Calculations on near-interface V_O, monoclinic ZrO2(001) on amorphous SiO2 (6.2 Å into the amorphous SiO2 from interface 2, at a site bonded to 2 Si) with TASK (remark: one site in one model; a metastable level in HSE06; includes a wider rearrangement of the stack; the same calculation in HSE06 missed its lab check) yield an E_t − E_V (+1/0, m-ZrO2) of 2.21 eV.